Compound; Case; Functional; Bader atomic charge of the W atom taking part in the reaction, at the transition state [e]; Bader atomic charge of the C atom taking part in the reaction, at the transition state [e]; Bader atomic charge of the H atom taking part in the reaction, at the transition state [e]
W(110) (clean surface); "reaction Hf(NMe2)4 → C8H23HfN4* + H* (by C-H scission; Hf(NMe2)4 = tetrakis(dimethylamido)hafnium) at a full inhibitor layer of p-toluidine (bound by toluidine → C7H8N* + ½ H2; 2.0 per nm²), less one molecule per cell,, A = 1.48 nm² per cell"; r2SCAN+rVV10; 0.22; 0.15; -0.14